Calculations on substitutional Hf on the La site complexed with substitutional Sr on the La site (Hf_La–Sr_La) in A-La2O3 (charge +1, spin 1/2, about C1 symmetry, nucleus: La with 7 O at 2.33 to 2.75 Å, 2.66 Å from the atom with the most spin) with r²SCAN on HSE06 geometries (remark: a lower, rearranged state exists; the isotropic part lacks core polarization) yield a ¹³⁹La isotropic hyperfine coupling constant of 11.9 MHz and a b(¹³⁹La) (A∥ = a_iso + 2b) of 18.3 MHz.